DFT results

Q: What does harmonic transition-state theory on RPBE//rev-vdW-DF2 give for the CH2OH* fragmentation step giving CH2* + OH* on an Cu(111) slab?
A: The log10 of the rate constant of the forward reaction in s⁻¹ at 200 °C is 2.7, the log10 of the rate constant of the forward reaction in s⁻¹ at 300 °C is 4.6, the log10 of the rate constant of the forward reaction in s⁻¹ at 400 °C is 5.9 and the log10 of the reverse rate coefficient in s⁻¹ per surface site at 300 °C, for unit coverages of the reacting species is 4.4.

Q: What does harmonic transition-state theory on RPBE//rev-vdW-DF2 give for the reaction MoCpN* → MoN* + (Cp)* on Mo(110)?
A: The log10 of the rate constant of the forward reaction in s⁻¹ at 200 °C is 2.9, the log10 of the rate constant of the forward reaction in s⁻¹ at 300 °C is 4.6, the log10 of the rate constant of the forward reaction in s⁻¹ at 400 °C is 5.9 and the log10 of the reverse rate coefficient in s⁻¹ per surface site at 300 °C, for unit coverages of the reacting species is 7.4.

Task: estimate the harmonic transition-state theory on r2SCAN+rVV10//rev-vdW-DF2 result for CH2C(C)C(a) → CHC(C)C(a) + H(a) on the Ru(10-15) facet (remark: the same calculation in rev-vdW-DF2 missed its lab check on barriers).
Answer: log10 of the rate constant of the forward reaction in s⁻¹ at 200 °C 3.1, log10 of the rate constant of the forward reaction in s⁻¹ at 300 °C 4.9, log10 of the rate constant of the forward reaction in s⁻¹ at 400 °C 6.1 and log10 of the reverse rate coefficient in s⁻¹ per surface site at 300 °C, for unit coverages of the reacting species 8.6

Q: What does harmonic transition-state theory on rev-vdW-DF2 give for splitting of CHNH* into CH* + NH* on the mixed aluminum/cobalt-terminated CoAl(110) surface (remark: this method missed its lab check on barriers)?
A: The log10 of the rate constant of the forward reaction in s⁻¹ at 200 °C is 4.0, the log10 of the rate constant of the forward reaction in s⁻¹ at 300 °C is 5.6, the log10 of the rate constant of the forward reaction in s⁻¹ at 400 °C is 6.7 and the log10 of the reverse rate coefficient in s⁻¹ per surface site at 300 °C, for unit coverages of the reacting species is 2.6.

Task: estimate the harmonic transition-state theory on RPBE//rev-vdW-DF2 result for the reaction TiCl4* + AlI2* → AlClI2* + TiCl3* on Al-terminated Al3Ti(110) (remark: the saddle has no imaginary mode on a rigid slab; the program warned about an electronic state).
Answer: base-10 logarithm of the per-site forward rate constant in s⁻¹ at 200 °C and unit coverages 7.1, base-10 logarithm of the per-site forward rate constant in s⁻¹ at 300 °C and unit coverages 8.1, base-10 logarithm of the per-site forward rate constant in s⁻¹ at 400 °C and unit coverages 8.8 and log10 of the reverse rate coefficient in s⁻¹ per surface site at 300 °C, for unit coverages of the reacting species 9.3

Q: What does harmonic transition-state theory on optB88-vdW//rev-vdW-DF2 give for the reaction Rh(hfac)(CO)2* + O* → Rh(CF3C(O)CC(CF3)O)(CO)2* + OH* on Rh(211) (hfac: hexafluoroacetylacetonate) (remark: the same calculation in rev-vdW-DF2 missed its lab check on barriers)?
A: The base-10 logarithm of the per-site forward rate constant in s⁻¹ at 200 °C and unit coverages is -10.0, the base-10 logarithm of the per-site forward rate constant in s⁻¹ at 300 °C and unit coverages is -6.2, the base-10 logarithm of the per-site forward rate constant in s⁻¹ at 400 °C and unit coverages is -3.6 and the log10 of the reverse rate coefficient in s⁻¹ per surface site at 300 °C, for unit coverages of the reacting species is -8.0.

Task: estimate the harmonic transition-state theory on rev-vdW-DF2 result for the elementary step PtCl2(CO)* → PtCl2* + CO* on Si-terminated PtSi(011) (b < a < c setting) (remark: this method missed its lab check on barriers).
Answer: log10 of the rate constant of the forward reaction in s⁻¹ at 200 °C 1.5, log10 of the rate constant of the forward reaction in s⁻¹ at 300 °C 3.7, log10 of the rate constant of the forward reaction in s⁻¹ at 400 °C 5.3 and log10 of the reverse rate coefficient in s⁻¹ per surface site at 300 °C, for unit coverages of the reacting species 6.4

Task: estimate the harmonic transition-state theory on rev-vdW-DF2 result for the decomposition of adsorbed SiH4 to adsorbed SiH3 and adsorbed H on silicon-terminated C54 TiSi2(111) with 7.3 preadsorbed chlorine atoms per square nanometer (simulation cell of 1.36 nm² in the surface plane) (remark: this method missed its lab check on clean surfaces' barriers; the surface itself rearranges; the layer rearranges into a lower form than its reference; the layer has a lower arrangement that the search missed; counts from the reactant's rearranged layer; the top may be too high, as its layer is in a higher form than the reactant's; may include a further rebuilding of the surface).
Answer: log10 of the rate constant of the forward reaction in s⁻¹ at 200 °C 5.3, log10 of the rate constant of the forward reaction in s⁻¹ at 300 °C 6.2 and log10 of the rate constant of the forward reaction in s⁻¹ at 400 °C 6.9

Task: estimate the harmonic transition-state theory on optB88-vdW//rev-vdW-DF2 result for the reaction COH* → OH* + C* on Al-terminated θ-CuAl2(001) (remark: the same calculation in rev-vdW-DF2 missed its lab check on barriers).
Answer: log10 of the rate constant of the forward reaction in s⁻¹ at 200 °C 9.5, log10 of the rate constant of the forward reaction in s⁻¹ at 300 °C 10.0, log10 of the rate constant of the forward reaction in s⁻¹ at 400 °C 10.4 and log10 of the reverse rate coefficient in s⁻¹ per surface site at 300 °C, for unit coverages of the reacting species -4.3

Task: estimate the harmonic transition-state theory on rev-vdW-DF2 result for the surface reaction Ti(CH3)Cl2* → Ti(CH3)Cl* + Cl* on the Al-terminated γ-TiAl(110) surface (remark: this method missed its lab check on barriers; no saddle was found on the path).
Answer: log10 of the rate constant of the forward reaction in s⁻¹ at 200 °C 9.6, log10 of the rate constant of the forward reaction in s⁻¹ at 300 °C 10.4, log10 of the rate constant of the forward reaction in s⁻¹ at 400 °C 11.0 and log10 of the reverse rate coefficient in s⁻¹ per surface site at 300 °C, for unit coverages of the reacting species 13.0

Task: estimate the harmonic transition-state theory on rev-vdW-DF2 result for the splitting of adsorbed SiFCH3 into adsorbed SiCH3 and one fluorine adatom on the silicon-terminated (10-11) plane of hexagonal MoSi2 (remark: this method missed its lab check on barriers).
Answer: log10 of the rate constant of the forward reaction in s⁻¹ at 200 °C 8.3, log10 of the rate constant of the forward reaction in s⁻¹ at 300 °C 9.0, log10 of the rate constant of the forward reaction in s⁻¹ at 400 °C 9.5 and log10 of the reverse rate coefficient in s⁻¹ per surface site at 300 °C, for unit coverages of the reacting species 7.6

Task: estimate the harmonic transition-state theory on optB88-vdW//rev-vdW-DF2 result for SiH3N(C(CH3)(NCH(CH3)2))(CH(CH3)2)* → iPr-amd* + SiH3* on the Ni/Si-terminated NiSi(111) surface (iPr-amd: N,N'-diisopropylacetamidinate) (remark: the same calculation in rev-vdW-DF2 missed its lab check on barriers).
Answer: log10 of the rate constant of the forward reaction in s⁻¹ at 200 °C 4.7, log10 of the rate constant of the forward reaction in s⁻¹ at 300 °C 6.1, log10 of the rate constant of the forward reaction in s⁻¹ at 400 °C 7.0, log10 of the reverse rate coefficient in s⁻¹ per surface site at 300 °C, for unit coverages of the reacting species -7.0 and log10 of the reactive sticking coefficient at 300 °C -1.1